Computed values

Formula  System  Functional  Remark  E_seg relative to a substitutional site in bulk Mo (negative if bound) [eV]
Zn-doped Σ3 (111)[1-10] symmetric tilt grain boundary in bcc Mo  Mo substitutional site, 1.9 Å off the boundary plane, 1 solute/0.69 nm²  r²SCAN  this method missed its lab check  -0.15